Computed values

hybrid DFT (HSE06) gives Ga at the As site near the In0.5Ga0.5As(110) interface with Al2O3 on top (5.1 Å into the In0.5Ga0.5As from interface 1, the upper (110) face of In0.5Ga0.5As against Al2O3, at a site bonded to 2 Ga + 2 In, Fermi level at the VBM of In0.5Ga0.5As, against α-Ga and grey As) (remark: one site in one model; a hybrid's energy for a metal is a doubtful reference; not checked against measurements) a defect formation energy in charge state +2 of 2.73 eV, a defect formation energy in charge state +1 of 2.46 eV, a defect formation energy in charge state 0 of 2.36 eV, a defect formation energy in charge state -1 of 2.66 eV and a defect formation energy in charge state -2 of 3.24 eV.